Computed values

[HSE06] ordered GeSe0.5S0.5 (No. 26), point defect F_S: (1+/1-) defect level above the top of the valence band = 0.94 eV, (1+/1-) defect level below the bottom of the conduction band = 0.62 eV
[r2SCAN with HSE06 band edges] Mg3BN3 (P63/mmc), O on N's site, site 2c at 1/3 2/3 0.25: (1+/0) defect level above the top of the valence band = 2.46 eV
[HSE06] rock-salt PbTe, point defect Pb_Te: (1-/2-) defect level above the top of the valence band = 0.50 eV, (1-/2-) defect level below the bottom of the conduction band = 0.65 eV
[HSE06] InVO4 (Cmcm), O vacancy, site 8f at 0 0.25 0.05: (2+/1+) defect level above the top of the valence band = 2.50 eV, (2+/1+) defect level below the bottom of the conduction band = 2.21 eV
[r2SCAN with HSE06 band edges] double perovskite Cs2NaScF6, point defect O_F: (2+/1+) defect level above the top of the valence band = 0.45 eV
[PBE0] rhombohedral LaAlO3 (R-3c), Hf on Al's site next to Sr on La's site: (2+/1+) defect level above the top of the valence band = 0.40 eV, (1+/0) defect level above the top of the valence band = 0.46 eV
[HSE06] BeZnSn2As4 (No. 82), point defect Vac_As: (1+/0) defect level above the top of the valence band = 0.25 eV, (1+/0) defect level below the bottom of the conduction band = 0.90 eV, (0/1-) defect level above the top of the valence band = 0.54 eV, (0/1-) defect level below the bottom of the conduction band = 0.61 eV
[r2SCAN with HSE06 band edges] Mg3WO6 (No. 148), point defect Vac_W, 3b site (0, 0, 0.5): (4+/3+) defect level above the top of the valence band = 1.07 eV
[r2SCAN with HSE06 band edges] type-II clathrate Ge, point defect As_Ge, 8a (0.12, 0.12, 0.12) (remark: further charges may be stable): (1+/0) defect level above the top of the valence band = 1.40 eV, (1+/0) defect level below the bottom of the conduction band = 0.02 eV; vs experimental value: Ge (diamond, Fd-3m): defect level below the conduction band = 0.013 eV (for As, donor)
[DD-RSH-CAM] ordered GaSb0.5P0.5 (No. 122), point defect O_Sb: (1+/1-) defect level above the top of the valence band = 0.71 eV, (1+/1-) defect level below the bottom of the conduction band = 0.92 eV
[DD-RSH-CAM] zinc-blende InP (No. 216), point defect Ti_i: (4+/3+) defect level above the top of the valence band = 0.00 eV, (4+/3+) defect level below the bottom of the conduction band = 1.45 eV, (3+/2+) defect level above the top of the valence band = 0.43 eV, (3+/2+) defect level below the bottom of the conduction band = 1.03 eV
[HSE06] GaSb-I, point defect H_i: (1+/1-) defect level above the top of the valence band = 0.51 eV, (1+/1-) defect level below the bottom of the conduction band = 0.36 eV